## α-cristobalite SiO2(101) with 4.9 single silanols per nm², band of the antisymmetric C-H stretch of CH3 bonded to Si (6 modes per cell) at the reacting site before the step O-SiMe3* + Si2Cl6 → O-Si(SiCl3)Cl2* + SiMe3Cl (earlier: SiMe3(NMe2) binds at O-H and loses NMe2 as HNMe2; SiCl3 = trichlorosilyl), 1.6 nm² cell
DFT-PBEsol results
remark: such values missed their lab check in r2SCAN+rVV10
harmonic wavenumber (intensity-weighted mean): 3036 cm-1